First-principles data

HSE06-D3(BJ)//r2SCAN+rVV10 with a CCSD(T) cluster correction run on amorphous SiO2 with 4.1 OH per nm², reaction O-H* + O-Cu(dmap)* → (O)2Cu* + Hdmap (later ligand exchange; following O-H* + Cu(dmap)2 → O-Cu(dmap)* + Hdmap; the grafted Cu is bonded to one O of the surface; dmap = 1-dimethylamino-2-propoxo), 1.45 nm² cell (remark: not checked against measurements; may be largely strain; one patch of a glass that a learned potential made) finished: reaction energy to the adsorbed products, before desorption = -0.32 eV
hybrid DFT (HSE06) run on silicon, F in an interstitial position next to a substitutional Pt dopant, M_tot = 1 μ_B at q = 0, M_tot = 0 μ_B at q = -1, metastable state at q = -1 (remark: such barriers missed their lab check, and real ones can be far lower) finished: ΔEb for e⁻ capture (Marcus), initial charge state 0 = 0.00 eV, Marcus-theory energy barrier to hole capture, initial charge -1 = 1.27 eV
r2SCAN on HSE06 geometries run on o-hafnium oxide [Pca2_1], Y substituting for Hf, charge 0, spin 1/2, about C1 symmetry, nucleus: Y with 7 O at 2.15 to 2.43 Å, part of the defect, 4.67 Å from the atom with the most spin (remark: a lower, rearranged state exists; the defect's images may have set the spin's place; the electron may be partly the host's own) finished: N↑ − N↓ in the atom's Voronoi cell = 0.003 electrons
r2SCAN+rVV10 run on hydroxylated α-Al2O3(0001), with 15.3 bridging OH per nm², reaction O-H* + InEt3 → O-InEt2* + C2H6 (first ligand exchange), 1.37 nm² cell (remark: this method missed its lab check on barriers) finished: Ea (from the adsorbed state) = 1.04 eV, barrier height measured from the separated reactants = -0.39 eV, ΔE‡_rev (adsorbed products → TS) = 1.76 eV, overall barrier Eb (biggest climb from any state to a downstream state, up to and including desorption) = 1.04 eV
PBEsol ΔSCF on r2SCAN geometries run on 4H-silicon carbide, Al substituting for C, 4H polytype, charge -1, on the C site with 4 Si at 1.89 Å, atom: C with 4 Si at 1.84 to 1.89 Å, 3.2 Å from the defect (remark: such values missed their lab check; metastable, as the same atoms form a lower defect) finished: C 1s BE shift referenced to the same crystallographic site in the pristine host = -0.47 eV, C 1s binding energy minus its site-averaged value in the defect-free lattice = -0.45 eV